Computed values

NbCuZnGa (space group Pmmm) | DFT (r2SCAN) | electric field gradient V<sub>zz</sub> at Ga: 10.3 ×10²¹ V/m² | Ga quadrupolar asymmetry parameter η<sub>Q</sub>: 0.13 | Ga quadrupolar coupling constant C<sub>Q</sub> (absolute value): 42.4 MHz | highest NQR transition frequency for Ga: 21.3 MHz
Ta<sub>2</sub>V<sub>4</sub>Si<sub>3</sub>C<sub>3</sub> (space group C2/c) | DFT (r2SCAN) | electric field gradient V<sub>zz</sub> at Ta: -3.93 ×10²¹ V/m² | Ta quadrupolar asymmetry parameter η<sub>Q</sub>: 0.20 | Ta quadrupolar coupling constant C<sub>Q</sub> (absolute value): 301 MHz | highest NQR transition frequency for Ta: 64.2 MHz
FeBr<sub>2</sub>·4H<sub>2</sub>O (space group P2<sub>1</sub>/c) | r²SCAN+U+rVV10 | electric field gradient V<sub>zz</sub> at Fe: 15.9 ×10²¹ V/m² | Fe quadrupolar asymmetry parameter η<sub>Q</sub>: 0.35 | electric field gradient V<sub>zz</sub> at Br: 8.12 ×10²¹ V/m² | Br quadrupolar asymmetry parameter η<sub>Q</sub>: 0.17 | Br quadrupolar coupling constant C<sub>Q</sub> (absolute value): 60.6 MHz | highest NQR transition frequency for Br: 30.4 MHz
La<sub>2</sub>O<sub>2</sub>Se (space group P-3m1) | DFT (r2SCAN) | electric field gradient V<sub>zz</sub> at La: -1.75 ×10²¹ V/m² | La quadrupolar asymmetry parameter η<sub>Q</sub>: 0.00 | La quadrupolar coupling constant C<sub>Q</sub> (absolute value): 8.71 MHz | highest NQR transition frequency for La: 1.87 MHz | electric field gradient V<sub>zz</sub> at O: -1.35 ×10²¹ V/m² | O quadrupolar asymmetry parameter η<sub>Q</sub>: 0.00
LiHg<sub>2</sub>IO<sub>6</sub> (space group R-3) | DFT (r2SCAN) | electric field gradient V<sub>zz</sub> at Li: 0.00 ×10²¹ V/m² | electric field gradient V<sub>zz</sub> at I: -0.133 ×10²¹ V/m² | I quadrupolar asymmetry parameter η<sub>Q</sub>: 0.00 | I quadrupolar coupling constant C<sub>Q</sub> (absolute value): 2.21 MHz | highest NQR transition frequency for I: 0.663 MHz | electric field gradient V<sub>zz</sub> at O: 13.3 ×10²¹ V/m²
Cu2As4S3Cl2 (space group P21/m) | r²SCAN+rVV10 | electric field gradient V<sub>zz</sub> at Cu: 2.98 ×10²¹ V/m² | Cu quadrupolar asymmetry parameter η<sub>Q</sub>: 0.41 | Cu quadrupolar coupling constant C<sub>Q</sub> (absolute value): 15.9 MHz | highest NQR transition frequency for Cu: 8.15 MHz
Ir5Sn6Bi (space group I4mm) | DFT (r2SCAN) | electric field gradient V<sub>zz</sub> at Bi: -28.9 ×10²¹ V/m² | Bi quadrupolar asymmetry parameter η<sub>Q</sub>: 0.00 | Bi quadrupolar coupling constant C<sub>Q</sub> (absolute value): 295 MHz | highest NQR transition frequency for Bi: 49.1 MHz
CaSn (space group I4/mmm) | DFT (r2SCAN) | electric field gradient V<sub>zz</sub> at Sn: -17.7 ×10²¹ V/m² | Sn quadrupolar asymmetry parameter η<sub>Q</sub>: 0.31
Sn<sub>5</sub>S<sub>2</sub>I<sub>6</sub> (space group C2/m) | r²SCAN+rVV10 | electric field gradient V<sub>zz</sub> at S: 1.91 ×10²¹ V/m² | S quadrupolar asymmetry parameter η<sub>Q</sub>: 0.34 | S quadrupolar coupling constant C<sub>Q</sub> (absolute value): 3.21 MHz | highest NQR transition frequency for S: 1.63 MHz
LiTlRuCl6 (space group P312) | r²SCAN+rVV10 | electric field gradient V<sub>zz</sub> at Ru: -20.2 ×10²¹ V/m² | Ru quadrupolar asymmetry parameter η<sub>Q</sub>: 0.00 | Ru quadrupolar coupling constant C<sub>Q</sub> (absolute value): 225 MHz | highest NQR transition frequency for Ru: 67.5 MHz | electric field gradient V<sub>zz</sub> at Cl: 17.4 ×10²¹ V/m² | Cl quadrupolar asymmetry parameter η<sub>Q</sub>: 0.32
W2Ru5GaB2 (space group P4/mbm) | DFT (r2SCAN) | electric field gradient V<sub>zz</sub> at W: -21.7 ×10²¹ V/m² | W quadrupolar asymmetry parameter η<sub>Q</sub>: 0.76 | electric field gradient V<sub>zz</sub> at Ga: 2.08 ×10²¹ V/m² | Ga quadrupolar asymmetry parameter η<sub>Q</sub>: 0.00 | Ga quadrupolar coupling constant C<sub>Q</sub> (absolute value): 8.60 MHz | highest NQR transition frequency for Ga: 4.30 MHz
ZnNi<sub>4</sub>O<sub>5</sub> (space group Immm) | r²SCAN+U | electric field gradient V<sub>zz</sub> at Zn: -0.93 ×10²¹ V/m² | Zn quadrupolar asymmetry parameter η<sub>Q</sub>: 0.46 | Zn quadrupolar coupling constant C<sub>Q</sub> (absolute value): 2.74 MHz | highest NQR transition frequency for Zn: 0.791 MHz
Na<sub>2</sub>ZnFe(PO<sub>4</sub>)<sub>2</sub> (space group P2<sub>1</sub>/c) | r²SCAN+U | electric field gradient V<sub>zz</sub> at Na: -0.99 ×10²¹ V/m² | Na quadrupolar asymmetry parameter η<sub>Q</sub>: 0.92 | Na quadrupolar coupling constant C<sub>Q</sub> (absolute value): 2.49 MHz | highest NQR transition frequency for Na: 1.41 MHz | electric field gradient V<sub>zz</sub> at Zn: -8.48 ×10²¹ V/m² | Zn quadrupolar asymmetry parameter η<sub>Q</sub>: 0.91
UBiSb (space group P4/nmm) | r²SCAN+rVV10 | electric field gradient V<sub>zz</sub> at Bi: -60.7 ×10²¹ V/m² | Bi quadrupolar asymmetry parameter η<sub>Q</sub>: 0.10 | Bi quadrupolar coupling constant C<sub>Q</sub> (absolute value): 620 MHz | highest NQR transition frequency for Bi: 103 MHz | electric field gradient V<sub>zz</sub> at Sb: 11.6 ×10²¹ V/m² | Sb quadrupolar asymmetry parameter η<sub>Q</sub>: 0.66
SrNiAl<sub>4</sub> (space group Cmcm) | DFT (r2SCAN) | electric field gradient V<sub>zz</sub> at Sr: 4.51 ×10²¹ V/m² | Sr quadrupolar asymmetry parameter η<sub>Q</sub>: 0.47 | Sr quadrupolar coupling constant C<sub>Q</sub> (absolute value): 33.3 MHz | highest NQR transition frequency for Sr: 5.45 MHz | electric field gradient V<sub>zz</sub> at Ni: -1.29 ×10²¹ V/m² | Ni quadrupolar asymmetry parameter η<sub>Q</sub>: 0.71
rhombohedral AgBiSe<sub>2</sub> | DFT (r2SCAN) | electric field gradient V<sub>zz</sub> at Se: 0.25 ×10²¹ V/m² | Se quadrupolar asymmetry parameter η<sub>Q</sub>: 0.00